Calculated properties

DFT-PBEsol run on BaLaCuS3 [P2_1/m] (remark: doubtful) finished: orientationally averaged effective hole mass (harmonic average) = 1.472 m0
DFT-PBEsol run on Ag4In2SbAsSe8 [Cm] (remark: doubtful) finished: orientationally averaged effective hole mass (harmonic average) = 0.691 m0
DFT-r2SCAN run on Ca3MgC6 [Pm] finished: orientationally averaged effective hole mass (harmonic average) = 1.173 m0, shear modulus (VRH average) = 20.06 GPa, E_VRH = 54.99 GPa, Poisson's ratio from the Hill-averaged bulk and shear moduli = 0.371, longitudinal sound velocity vl (polycrystalline) = 6.541 km/s, shear sound speed (polycrystalline) = 2.964 km/s
r²SCAN+D3(BJ) run on Sc2Bi2Sb2Te9 [Cm] (remark: doubtful: differences from other cells or methods may come from unequal k-meshes, smearings or other settings) finished: orientationally averaged effective hole mass (harmonic average) = 0.267 m0